First-principles data

Pb₂CdSe₂Te [P3m1, trigonal] | MACE-MPA-0 (machine-learned potential) | bulk modulus: 42 GPa